DFT results

HISS run on O_i in amorphous InGaZnO4 generated with a cooling rate of 270 K/ps, site that relaxes to a peroxide ion in charge state 0, with one O bonded to two Ga at 1.98 and 2.12 Å and the second O to two In at 2.09 and 2.22 Å (remark: a learned potential made the glass; not checked against measurements, and a related check on crystals missed; a single hole may be bound too weakly; one site in one model; includes a lasting rearrangement of the glass; a lower form of another sort isn't counted) finished: trap depth E_c − E_t (2-/1-) = 2.35 eV, trap level E_t − E_v (2-/1-) = 0.84 eV